* gaseous CN, name: cyano radical: r2SCAN-D4//ωB97X-D3(BJ) (remark: not checked against measurements) vertical ionization energy 14.15 eV, vertical electron affinity 3.77 eV, anion vertical detachment energy 3.78 eV
* gaseous LuMe3, name: trimethyllutetium: B2GP-PLYP-D3(BJ)//ωB97X-D3(BJ) (remark: not checked against measurements) vertical ionization energy 8.43 eV, adiabatic ionization energy 7.89 eV, vertical electron affinity 0.59 eV, adiabatic electron affinity 0.79 eV, anion vertical detachment energy 0.83 eV
* gaseous YCl2(NCO), name: dichloro(isocyanato)yttrium: ωB97M-V//ωB97X-D3(BJ) (remark: not checked against measurements) vertical ionization energy 10.92 eV, adiabatic ionization energy 10.34 eV, vertical electron affinity 1.33 eV, adiabatic electron affinity 1.49 eV, anion vertical detachment energy 1.69 eV
* gaseous Ta(NtBu)H, name: (tert-butylimido)hydridotantalum: CCSD(T)//ωB97X-D3(BJ) (remark: not checked against measurements; a ground state's spin is unsure; lacks the spin-orbit correction) vertical ionization energy 6.60 eV, adiabatic ionization energy 6.54 eV
* gaseous SiI2, name: diiodosilylene: r2SCAN-D4//ωB97X-D3(BJ) (remark: this method's mean absolute error is over its lab check's limit) vertical ionization energy 8.69 eV
* gaseous HfCl(OH)3, name: chlorotrihydroxohafnium: r2SCAN-D4//ωB97X-D3(BJ) (remark: not checked against measurements) vertical ionization energy 10.36 eV, adiabatic ionization energy 10.34 eV
* gaseous NbMe2, name: dimethylniobium: r2SCAN-D4//ωB97X-D3(BJ) (remark: not checked against measurements) vertical ionization energy 6.87 eV, adiabatic ionization energy 6.62 eV, vertical electron affinity 0.34 eV
* gaseous RhF3, name: rhodium trifluoride: B2GP-PLYP-D3(BJ)//ωB97X-D3(BJ) (remark: not checked against measurements) vertical ionization energy 11.57 eV, vertical electron affinity 3.04 eV
* gaseous SnMe2Cl2, name: dichlorodimethyltin: PBE0-D3(BJ)//ωB97X-D3(BJ) (remark: not checked against measurements) vertical ionization energy 10.09 eV, adiabatic ionization energy 9.61 eV, adiabatic electron affinity 1.14 eV, anion vertical detachment energy 2.79 eV
* gaseous GaCl2(OiPr), name: dichloro(isopropoxo)gallium: ωB97M-V//ωB97X-D3(BJ) (remark: not checked against measurements) vertical ionization energy 10.43 eV, vertical electron affinity 0.05 eV, adiabatic electron affinity 1.52 eV, anion vertical detachment energy 3.00 eV
* gaseous As(O)H, name: hydridooxoarsenic: CCSD(T)//ωB97X-D3(BJ) (remark: not checked against measurements) vertical ionization energy 10.15 eV, adiabatic ionization energy (the cation is rearranged) 8.28 eV, vertical electron affinity 1.08 eV, adiabatic electron affinity 1.24 eV, anion vertical detachment energy 1.26 eV
* gaseous WCl5(NCMe), name: (acetonitrile)pentachlorotungsten: ωB97M-V//ωB97X-D3(BJ) (remark: not checked against measurements; far from the other functionals) vertical ionization energy 8.23 eV, adiabatic ionization energy 8.03 eV
* gaseous Hf(OtBu)2, name: bis(tert-butoxo)hafnium: B2GP-PLYP-D3(BJ)//ωB97X-D3(BJ) (remark: not checked against measurements) vertical ionization energy 6.23 eV, adiabatic ionization energy 5.86 eV, adiabatic electron affinity 0.12 eV, anion vertical detachment energy 0.36 eV
* gaseous AsH2(OtBu), name: (tert-butoxy)arsine: PBE0-D3(BJ)//ωB97X-D3(BJ) (remark: not checked against measurements) vertical ionization energy 9.45 eV
* gaseous GeFBr3, name: tribromofluorogermane: CCSD(T)//ωB97X-D3(BJ) vertical ionization energy 11.16 eV
* gaseous BCl, name: boron monochloride: CCSD(T)//ωB97X-D3(BJ) vertical ionization energy 10.20 eV, adiabatic ionization energy 9.99 eV
* gaseous Zr(NH2)3, name: triamidozirconium: r2SCAN-D4//ωB97X-D3(BJ) (remark: not checked against measurements) vertical ionization energy 5.80 eV, adiabatic ionization energy 5.75 eV, adiabatic electron affinity -0.01 eV, anion vertical detachment energy 0.18 eV
* gaseous Ir(CNMe), name: (methyl isocyanide)iridium: ωB97M-V//ωB97X-D3(BJ) (remark: not checked against measurements) vertical ionization energy 7.25 eV, adiabatic ionization energy 7.14 eV
* gaseous GaCl3(C2H4), name: trichloro(ethylene)gallium: r2SCAN-D4//ωB97X-D3(BJ) (remark: not checked against measurements) vertical ionization energy 10.42 eV, adiabatic electron affinity 2.26 eV, anion vertical detachment energy 3.43 eV
* gaseous Hf(OMe)4(CO), name: carbonyltetramethoxohafnium: PBE0-D3(BJ)//ωB97X-D3(BJ) (remark: not checked against measurements) vertical ionization energy 8.95 eV, adiabatic ionization energy 8.49 eV, adiabatic electron affinity 0.55 eV, anion vertical detachment energy 1.80 eV
* gaseous SiI(OMe), name: iodo(methoxo)silicon: r2SCAN-D4//ωB97X-D3(BJ) (remark: not checked against measurements) vertical ionization energy 8.82 eV, adiabatic ionization energy 8.45 eV, vertical electron affinity 0.55 eV, adiabatic electron affinity 0.96 eV, anion vertical detachment energy 1.35 eV
* gaseous (SiMeCl2)2, name: 1,1,2,2-tetrachloro-1,2-dimethyldisilane: B2GP-PLYP-D3(BJ)//ωB97X-D3(BJ) vertical ionization energy 9.77 eV, adiabatic ionization energy 9.03 eV, adiabatic electron affinity 0.49 eV
* gaseous CH3CCl3, name: 1,1,1-trichloroethane: ωB97M-V//ωB97X-D3(BJ) vertical ionization energy 11.14 eV
* gaseous TiCl(OH)2, name: chlorodihydroxotitanium: CCSD(T)//ωB97X-D3(BJ) (remark: not checked against measurements; a large triples correction) vertical ionization energy 8.20 eV